crystal of ZnTe grown under hydrogen at 10^0 bar, anion share 0.25 and a temperature of 1000 °C, with nitrogen doping of 10^17.25 per cm³
functional: our DFT code (r²SCAN)
log10 of the holes per cm³: 18.17
log10 of the solubility per cm³: 18.66
supersaturation: -0.428 eV

crystal of CuI grown at anion share 0.6 and a temperature of 350 °C, with zinc doping of 10^18.5 per cm³
functional: VASP (PBEsol with hybrid band edges)
log10 of the holes per cm³: 18.92
acceptor level: 0.150 eV

crystal of GaSb grown at anion share 0 and a temperature of 700 °C, with zinc doping of 10^19.95 per cm³
functional: our DFT code (r²SCAN)
log10 of the holes per cm³: 20.01
acceptor level: 0.0106 eV
log10 of the compensating charge per cm³: 13.52
supersaturation: -0.264 eV

4H-SiC, doped with 10^17.1 cm⁻³ Al, grown at 1300 °C with anion share 0.8
functional: our DFT code (r²SCAN)
log10 of the holes per cm³: 16.81
supersaturation: -1.35 eV

BP doped to 10^18 atoms/cm³ with beryllium and to 10^16 atoms/cm³ with oxygen (grown at 1100 °C, anion share 1)
functional: VASP (PBEsol)
log10 of the holes per cm³: 17.83
acceptor level: 0.0710 eV

B-doped Si with a doping level of 10^20.4 cm⁻³ and a growth temperature of 1200 °C
functional: our DFT code (r²SCAN)
log10 of the holes per cm³: 20.40
log10 of the solubility per cm³: 20.15
supersaturation: 0.135 eV

crystal of MoTe2 grown at anion share 0.3 and a temperature of 650 °C, with niobium doping of 10^18.5 per cm³
functional: VASP (PBEsol with hybrid band edges)
log10 of the holes per cm³: 18.11
acceptor level: 0.110 eV
supersaturation: -0.779 eV

crystal of GaAs grown at anion share 0.5 and a temperature of 600 °C, with beryllium doping of 10^17.4 per cm³
functional: HSE (33% exact exchange) defect energies with PBEsol corrections in mass action
log10 of the holes per cm³: 17.36

Zn-doped Ge with a doping level of 10^18 cm⁻³ and a growth temperature of 900 °C
functional: VASP (PBEsol with hybrid band edges)
log10 of the holes per cm³: 18.09
acceptor level: 0.0197 eV
supersaturation: -0.573 eV

crystal of SnS grown at anion share 1 and a temperature of 700 °C, with sodium doping of 10^19.3 per cm³
functional: our DFT code (r²SCAN)
log10 of the holes per cm³: 20.42
log10 of the compensating charge per cm³: 15.21
log10 of the solubility per cm³: 20.73
supersaturation: -0.410 eV

WS2, doped with 10^20.7 cm⁻³ Ta, grown at 1100 °C with anion share 0.65
functional: VASP (PBEsol)
log10 of the holes per cm³: 20.70
supersaturation: -0.230 eV

germanium grown at 610 °C with gallium and tin doping concentrations of 10^20.05 and 10^20 cm⁻³
functional: our DFT code (r²SCAN)
log10 of the holes per cm³: 20.05
acceptor level: 0.00847 eV

crystal of GaSe grown at anion share 0.5 and a temperature of 800 °C, with cadmium doping of 10^18 per cm³
functional: VASP (PBEsol)
log10 of the holes per cm³: 17.62
supersaturation: -0.231 eV

Ga-doped Ge with a doping level of 10^20.22 cm⁻³ and a growth temperature of 800 °C
functional: our DFT code (r²SCAN)
log10 of the holes per cm³: 20.22
supersaturation: -0.531 eV

crystal of MoSe2 grown at anion share 0.35 and a temperature of 1025 °C, with arsenic doping of 10^17.5 per cm³
functional: our DFT code (r²SCAN)
log10 of the holes per cm³: 17.25
acceptor level: 0.103 eV
log10 of the solubility per cm³: 19.99
supersaturation: -0.844 eV

CuInSe2, doped with 10^20.7 cm⁻³ Zn, grown at 950 °C with anion share 0.85 and copper share 1
functional: HSE with 33% exact exchange
log10 of the holes per cm³: 20.03
acceptor level: 0.0386 eV
log10 of the solubility per cm³: 21.15
supersaturation: -0.112 eV

crystal of SnSe grown at anion share 1 and a temperature of 300 °C, with sodium doping of 10^18.41 per cm³
functional: VASP (PBEsol with hybrid band edges)
log10 of the holes per cm³: 18.43
supersaturation: -0.236 eV

crystal of BAs grown at anion share 0.5 and a temperature of 900 °C, with beryllium doping of 10^19.1 per cm³
functional: our DFT code (r²SCAN)
log10 of the holes per cm³: 19.10
acceptor level: 0.0464 eV
log10 of the solubility per cm³: 19.52
supersaturation: -0.201 eV

GeSi alloy (Si content: 50%, B concentration: 10^20/cm³, growth: 900 °C in 10^−2.5 bar hydrogen, post-growth anneal: 400 °C)
functional: our DFT code (r²SCAN)
log10 of the holes per cm³: 20.00
supersaturation: 0.245 eV

Be-doped (10^19.9 cm⁻³) GaAs alloyed with 40% GaP and grown at 600 °C with an anion share of 0.4
functional: our DFT code (r²SCAN)
log10 of the holes per cm³: 19.90
log10 of the compensating charge per cm³: 15.53
log10 of the solubility per cm³: 19.92
supersaturation: -0.00816 eV

B-doped Si with a doping level of 10^19.82 cm⁻³ and a growth temperature of 1200 °C
functional: VASP (PBEsol with hybrid band edges)
log10 of the holes per cm³: 19.82
acceptor level: 0.0274 eV
supersaturation: -0.0736 eV

aluminum-doped 4H-SiC with a doping concentration of 10^17.6 cm⁻³, annealed at 1200 °C after growth at 2000 °C, an anion share of 0.5 and a hydrogen pressure of 10^−1 bar
functional: VASP (PBEsol with hybrid band edges)
remark: hydrogen from H2 or its compound with the anion, whichever gives it the lower chemical potential
log10 of the holes per cm³: 15.58
acceptor level: 0.354 eV
log10 of the compensating charge per cm³: 14.9
supersaturation: -1.66 eV

GaP, doped with 10^16.8 cm⁻³ Zn, grown at 620 °C with anion share 0.8
functional: our DFT code (r²SCAN)
log10 of the holes per cm³: 16.78
log10 of the solubility per cm³: 19.11
supersaturation: -0.820 eV

Ta-doped (10^20.55 cm⁻³) WS2 alloyed with 20% MoS2 and grown at 1025 °C with an anion share of 0.7
functional: our DFT code (r²SCAN)
log10 of the holes per cm³: 20.55
supersaturation: -0.168 eV

InP doped to 10^17.3 cm⁻³ with zinc, grown at 1000 °C in 10^−1 bar of hydrogen with the anion chemical potential a fraction 0.33 of the way from the anion-poor to the anion-rich limit, and subsequently annealed at 475 °C
functional: VASP (PBEsol with hybrid band edges)
log10 of the holes per cm³: 17.27
log10 of the compensating charge per cm³: 15.03
log10 of the solubility per cm³: 19.79
supersaturation: -0.896 eV

diamond (C), doped with 10^19 cm⁻³ B, grown at 1700 °C
functional: HSE06 (33% exact exchange in cubic BN) defect energies in mass action
log10 of the holes per cm³: 17.18
supersaturation: -0.581 eV

crystal of WSe2 grown at anion share 0.3 and a temperature of 1100 °C, with tantalum doping of 10^19.7 per cm³
functional: VASP (PBEsol with hybrid band edges)
log10 of the holes per cm³: 18.72
acceptor level: 0.158 eV
log10 of the solubility per cm³: 20.84
supersaturation: -0.760 eV

crystal of GaAs grown at anion share 0.6 and a temperature of 520 °C, with magnesium doping of 10^17.2 per cm³
functional: VASP (PBEsol with hybrid band edges)
log10 of the holes per cm³: 17.17
log10 of the compensating charge per cm³: 12.52
supersaturation: -0.115 eV